[HISS+SOC] LaRuCoB2 (I-4m2), (100)-oriented surface, slab thickness = 11.3 Å: calculated bandgap energy = 0.0 eV